[r²SCAN+rVV10] Si(111) with a monolayer of F (one on each outermost Si atom), etch step (*Si)3SiF + H2O(g) → (*Si)3Si(OH) + HF(g) (H2O replacing F), A_cell = 1.15 nm²: Δμ⊥ per cell (initial surface → TS, outward positive) = 0.36 e Å, Hirshfeld partial charge on the reacting silicon in the transition state = 0.18 e, Hirshfeld partial charge on the reacting fluorine in the transition state = -0.20 e, Hirshfeld partial charge on the reacting oxygen in the transition state = -0.16 e, Hirshfeld partial charge on the reacting hydrogen in the transition state = 0.14 e, change in outward dipole moment per cell after the reaction step and removal of any gaseous product, relative to the surface before the step = 0.21 e Å
[r²SCAN+rVV10] (0001) surface of β-Si3N4 terminated by NH2 (6.0 nm⁻²) and NH (6.0 nm⁻²), etch step (*N)2(*NH)SiF + H2O(g) → (*N)2SiF(OH)···*NH2 (H2O adding across the Si-N back bond (to *NH); biaxially strained by -4%), A_cell = 1.38 nm²: μ⊥(products adsorbed) − μ⊥(initial surface) per cell, positive toward the vacuum = 0.04 e Å
[r²SCAN+rVV10] OH-terminated α-quartz SiO2(0001) (geminal silanols, 9.7 OH/nm²), etch step (*O)2SiF2 + CF4(g) → (*O)SiF3 + *OCF3 (CF4 breaking the Si-O back bond), A_cell = 1.44 nm²: μ⊥(products adsorbed) − μ⊥(initial surface) per cell, positive toward the vacuum = -0.08 e Å